First-principles data

With HSE06 hybrid DFT, we obtain for a nitrogen atom occupying a germanium lattice site in GeSi$_{5}$ (#31) (substitution level 1/4) a computed ε(lowest unoccupied) − ε(highest occupied) of 0.000 eV.